Calculated properties

* Ni5 Pt1 (110) (P4/mmm, tetragonal), 3.6 Å thick: HSE06 calculated E<sub>g</sub> 0.00 eV